Simulation summary

MgSrBaTeO$_6$ [F-43m], neutral Te-site vacancy, 40-atom supercell
functional: SCAN
net spin moment of the cell: 6 μB
largest spin moment on one atom: 0.717 μB

dicopper sulfate [Fddd], neutral S on the Cu site, supercell size: 28 atoms, reference: pure elements
functional: r²SCAN+rVV10
formation energy: 1.00 eV

CuAl [R-3m], neutral Al-site vacancy, supercell of 32 atoms, under aluminum-rich conditions
functional: GGA-PBEsol
formation energy: 1.25 eV

SnSi$_2$ [C2/m]
functional: GGA-PBE
lattice constant a: 13.63 Å
lattice constant b: 4.134 Å
lattice constant c: 5.878 Å

Zr3Ta3Al2C4 [P-3m1], N substituting for C (site 2 of 2), 25% N
functional: r2SCAN meta-GGA
density of states within about 0.4 eV of the Fermi level: 0.318 states/eV per atom

VNbTi$_2$O$_8$ [P1], Zr atom occupying a Ti lattice site (site 2 of 2), 1-in-6 replacement
functional: DFT-LDA
substitution energy: -0.83 eV

Nb$_2$YLaO$_8$ [C2], neutral Nb self-interstitial, supercell size: 24 atoms, reference: pure elements
functional: r2SCAN meta-GGA
formation energy: 2.79 eV

FeCoMn2 [F-43m]
functional: GGA-PBE
lattice constant a: 5.673 Å
density: 8.173 g/cm³
mean distance to the nearest neighbour: 2.457 Å
shortest distance between two atoms: 2.457 Å

MoZrTe$_8$ [P422]
functional: GGA-PBE
volume: 31.2 Å³ per atom

TaYC$_2$(10-10) surface [R-3m], d$_{slab}$ = 4.7 Å
functional: r2SCAN meta-GGA
work function: 3.98 eV

Mo$_4$Se$_3$Te$_5$ [Cm], neutral Te-site vacancy (site 3 of 5), supercell size: 24 atoms, reference: pure elements
functional: rVV10
formation energy: 2.57 eV

In5GaAs2P4 [P1]
functional: PET-OMat-S (machine-learned potential)
formation energy: -0.25 eV per atom

Cr$_3$LiO$_8$ [Pnnm], neutral O self-interstitial, 48-atom supercell
functional: r2SCAN meta-GGA
remark: not the ground state
net spin moment of the cell: 12 μB
largest spin moment on one atom: 2.300 μB

VNbN$_2$ [Pmma], neutral N-site vacancy (next to 2 Nb and 4 V), supercell size: 32 atoms, reference: pure elements
functional: GGA-PBE
formation energy: 2.35 eV

Zr$_2$Se$_3$S [P2$_1$]
functional: r2SCAN meta-GGA
remark: doubtful
hole mass (harmonic mean over directions): 0.470 m_e

CsKTe3 [Cmc21]
functional: GGA-PBE
transverse speed of sound in a polycrystal: 1.195 km/s
elastic Debye temperature: 112.5 K